Computed values

Calculations on the reaction O-H* + Hf(NMe2)4 → O-Hf(NMe2)3* + HNMe2 (Hf(NMe2)4 = tetrakis(dimethylamido)hafnium) at a full inhibitor layer of (3-aminopropyl)triethoxysilane (bound by APTES + H* → SiC7H18NO2* + C2H6O; 1.4 per nm²) on amorphous SiO$_{2}$ surface bearing 4.1 OH groups per nm² (1.45 nm² cell) with ωB97M-V//r2SCAN+rVV10 (remark: not checked against measurements; from a constrained structure, not a true saddle; one patch of a glass that a learned potential made; the slab has a lower form) yield a transition-state energy relative to the separated reactants of -0.73 eV and an energy barrier with respect to the adsorbed state of 0.14 eV.
With r2SCAN+rVV10, we obtain for the reaction [C2H3O2]* + Hf(OiPr)4 → OiPr* + [C2H3O2]Hf(OiPr)3* (Hf(OiPr)4 = tetraisopropoxohafnium) at a full inhibitor layer of acetic acid (bound by AcOH → C2H3O2* + ½ H2; 7.4 per nm²), less one molecule per cell, on pristine W(110) (1.48 nm² cell) (remark: not checked against measurements; from a constrained structure, not a true saddle) a transition-state energy relative to the separated reactants of 3.54 eV and an energy barrier with respect to the adsorbed state of 4.30 eV.
Calculations on the reaction RuCpEt(CO)2 → Ru(C5H5)Et(CO)* + CO* (RuCpEt(CO)2 = dicarbonyl(cyclopentadienyl)(ethyl)ruthenium) at a full inhibitor layer of acetic acid (bound by AcOH → C2H3O2* + ½ H2; 7.6 per nm²) on pristine Ru(0001) (1.57 nm² cell) with rev-vdW-DF2//r2SCAN+rVV10 (remark: not checked against measurements; a surface atom is drawn up, over an unknown barrier; the top may be a constrained point on the way into the layer) yield a transition-state energy relative to the separated reactants of 4.84 eV and a ΔE$_{TS}$ = E$_{TS}$(with inhibitor) − E$_{TS}$(without inhibitor), best site on each surface of 7.49 eV.
With rev-vdW-DF2//r2SCAN+rVV10, we obtain for the reaction O-H* + Hf(OtBu)4 → O-Hf(OtBu)3* + tBuOH (Hf(OtBu)4 = tetrakis(tert-butoxo)hafnium) on amorphous Al$_{2}$O$_{3}$ surface bearing 7.2 OH groups per nm² (2.22 nm² cell) (remark: r2SCAN+rVV10 missed its lab check on barriers; an approximate top, which may be no true saddle; one patch of a glass that a learned potential made; other bonds change too; the slab has a lower form) a transition-state energy relative to the separated reactants of -1.50 eV.
Calculations on the reaction [C5H7O2]* + Hf(OtBu)4 → OtBu* + [C5H7O2]Hf(OtBu)3* (Hf(OtBu)4 = tetrakis(tert-butoxo)hafnium) at a full inhibitor layer of acetylacetone (enol) (bound by Hacac + OH* → C5H7O2* + H2O; 3.3 per nm²) on amorphous HfO2 with 6.7 OH per nm² (1.19 nm² cell) with rev-vdW-DF2//r2SCAN+rVV10 (remark: not checked against measurements; a higher saddle may lie on the way; an unconfirmed saddle; one patch of a glass that a learned potential made) yield a transition-state energy relative to the separated reactants of 2.75 eV.
With r2SCAN+rVV10, we obtain for the reaction [C5H13O2Si]* + Hf(NMe2)4 → NMe2* + [C5H13O2Si]Hf(NMe2)3* (Hf(NMe2)4 = tetrakis(dimethylamido)hafnium) at a full inhibitor layer of trimethoxy(propyl)silane (bound by Si(nPr)(OMe)3 + H* → SiC5H13O2* + CH4O; 2.3 per nm²) on monoclinic ZrO$_{2}$($\bar{1}$11), hydroxylated (4.5 bridging OH per nm²) (1.33 nm² cell) (remark: not checked against measurements; from a constrained structure, not a true saddle) a transition-state energy relative to the separated reactants of 3.14 eV and an energy barrier with respect to the adsorbed state of 3.81 eV.
Calculations on the reaction [C2H4S2]H* + HfCl4 → [C2H4S2]HfCl3* + HCl at a full inhibitor layer of 1,2-ethanedithiol (bound by ethanedithiol + NH2* → C2H5S2* + NH3; 3.4 per nm²), less one molecule per cell, on amorphous Si$_{3}$N$_{4}$, surface groups: 4.3 NH$_{2}$/nm² + 4.3 NH/nm² (1.16 nm² cell) with HSE06-D3(BJ)//r2SCAN+rVV10 (remark: not checked against measurements; a lower path may exist; its edge-sharing tetrahedra may be unusually reactive; one patch of a glass that a learned potential made; the reference layer relaxed to a lower form; the slab has a lower form) yield a transition-state energy relative to the separated reactants of 0.10 eV and an energy barrier with respect to the adsorbed state of 1.65 eV.